Compound; Space group; Case; Functional; E_f [eV per atom]; measured
NpCu2Ge2; I4/mmm; -; PBE; -0.2; -
Ti3AuH3; Pm-3n; -; r2SCAN; -0.5; -
Mn3B10; P-1; -; r2SCAN; -0.1; -
Nb3IrB3; Cmcm; -; PBE; -0.7; -
Ra4Sr2Bi2O11; C2; -; r2SCAN; -2.3; -
La2O2Br; Cmcm; -; r²SCAN+rVV10; -3.2; -
Ta3RhB4; C2/m; -; PBE; -0.7; -
trigonal SbI3; -; -; r²SCAN+rVV10; -0.4; formation enthalpy = -100 kJ/mol, or -0.259 eV/atom (298 K)
CsIrS2; R3m; -; r2SCAN; -0.8; -
GdHO; Pnma; -; PBE; -2.2; -
CsVF3; P63/mmc; -; PBE; -2.6; -
NiF4; Cmce; no spin; r2SCAN; -1.5; -
MgMn4Te5; P4/nmm; -; r2SCAN; -0.7; -
YFe4As2; Pnnm; -; r2SCAN; -0.5; -
SrMgZnBi2; P3m1; -; HSE06+D3; -0.6; -
ScVNiAl; F-43m; -; r2SCAN; -0.4; -
Rb2KMoF6; Fm-3m; -; r²SCAN+U; -3.0; -
Mn5AlGe2B; Cmcm; -; r2SCAN; -0.2; -
CsFeOSe; C2/m; -; r2SCAN; -1.3; -
Cr2GeO6; P21; -; r²SCAN+U+rVV10; -2.0; -
B2 TiRh; Pm-3m; -; r2SCAN; -0.8; TiRh (phase not stated): formation enthalpy = -143 kJ/mol (calorimetry at 1400 K, high-temperature mixing calorimetry)
CeNiAs; P63/mmc; -; r2SCAN; -1.1; -
Bi2RhTe3Cl3; P31m; -; r²SCAN+rVV10; -0.7; -
RaS·2H2O; P4mm; -; r²SCAN+rVV10; -1.4; -
Ti3SnV2S4; P-6m2; -; PBE; -1.0; -
CaGeF6; Pna21; -; r2SCAN; -3.3; -
Hf3Nb2Ga4; P63/mcm; -; r2SCAN; -0.5; -
Li2IrCuZn2; P-3m1; -; r2SCAN; -0.3; -
Cu2SiS3; Cmc21; -; HSE06; -0.6; -
Al2CO; Pna21; -; r2SCAN; -1.4; -
Ti2AsSe2; R-3m; -; r²SCAN+rVV10; -1.2; -
TiOF2; R-3; -; r2SCAN; -3.5; -